Simulation summary

With r2SCAN+rVV10, we obtain for a single Mo adatom at a close-packed step, with Ge in every second site of its edge, of Mo(110) (remark: this method missed its lab check on metal adatoms; the slab's magnetism may be an artefact; the added element's arrangement is assumed; one such structure, met by chance) an adsorption energy referenced to the free atom, for the incorporated or reconstructed state of -5.518 eV.
Calculations on a single Ru adatom on W(110) with Sb in a quarter of its top layer with r2SCAN+rVV10 (remark: this method missed its lab check on metal adatoms; the added element's arrangement is assumed; one such structure, met by chance) yield an adsorption energy referenced to the free atom, for the incorporated or reconstructed state of -8.178 eV.
With r2SCAN+rVV10, we obtain for a single Mo adatom on Cu(100) with Ga in a quarter of its top layer (remark: this method missed its lab check on metal adatoms; the added element's arrangement is assumed; one such structure, met by chance) an adsorption energy referenced to the free atom, for the incorporated or reconstructed state of -3.621 eV.
With DFT (PBEsol), we obtain for a single W adatom at a type-A step edge (square microfacet) of Ru(0001) (remark: the same calculation in r2SCAN+rVV10 missed its lab check on metal adatoms; one such structure, met by chance) an adsorption energy referenced to the free atom, for the incorporated or reconstructed state of -8.918 eV.
With RPBE, we obtain for an isolated Ir adatom at the B-type step (triangular microfacet) on Co(0001) (remark: the same calculation in r2SCAN+rVV10 missed its lab check on metal adatoms; one such structure, met by chance) an adsorption energy referenced to the free atom, for the incorporated or reconstructed state of -6.197 eV.
Calculations on an isolated Ni adatom on Cl-terminated Si(100)-(2×1) (one Cl per dimer atom) with r2SCAN+rVV10 (remark: this method missed its lab check on metal adatoms; one such structure, met by chance) yield an adsorption energy referenced to the free atom, for the incorporated or reconstructed state of -4.201 eV.
With DFT (PBEsol), we obtain for an isolated W adatom at the B-type step (triangular microfacet) on Rh(111) (remark: the same calculation in r2SCAN+rVV10 missed its lab check on metal adatoms; one such structure, met by chance) an adsorption energy referenced to the free atom, for the incorporated or reconstructed state of -9.003 eV.
With r2SCAN+rVV10, we obtain for Ir/Ir(111), single adatom at a B-type step with alternating Ir and Zn edge atoms (remark: this method missed its lab check on metal adatoms; the program warned about an electronic state; the added element's arrangement is assumed; one such structure, met by chance) an adsorption energy referenced to the free atom, for the incorporated or reconstructed state of -7.473 eV.